Calculated properties

According to r2SCAN with spin-orbit coupling, by independent particles and with the shift to HSE06's gap, SnCdAsP (I2₁2₁2₁, No. 24) (gap: HSE06, wavelength: 589, thickness: 500) (remark: rough) has an optical absorption coefficient at 589 nm including spin-orbit coupling of 12.86 per μm.